First-principles data

r²SCAN gives the Sc-Ni-Al compound Sc3NiAl5 (space group P-62m) (in the La3NiAl5 lattice) a mean distance to the closest neighbouring atom of 2.815 angstrom and an avg. 1NN shell distance (Sc site) of 2.791 angstrom. r²SCAN gives Rb2YGaBr6 (rubidium yttrium gallium bromide) (space group R-3) (in the Rb2ScGaBr6 lattice) a mean distance to the closest neighbouring atom of 2.908 angstrom and an average of the 6 shortest interatomic distances from the Y site of 2.768 angstrom.